Calculated properties

Within r²SCAN, ZrPt2Al4 (Pnma) is found to have an unscreened Drude plasma energy of 3.50 eV, a minimum unscreened ħω_p over polarizations of 1.66 eV, an energy of the lowest plasmon mode of 18.27 eV, a solar absorptance of an opaque sample of 46 %, a visible light transmittance of a 10 nm film of 24 % and a hyperbolic bandwidth of 0.00 eV.
Within r²SCAN, orthorhombic La2PdAu3 (No. 25) is found to have an unscreened Drude plasma energy of 4.41 eV, a minimum unscreened ħω_p over polarizations of 3.90 eV, an energy of the lowest plasmon mode of 10.65 eV, a plasmonic FOM (−Re ε/Im ε) at 633 nm of 0.36, a solar absorptance of an opaque sample of 44 % and a visible light transmittance of a 10 nm film of 44 %.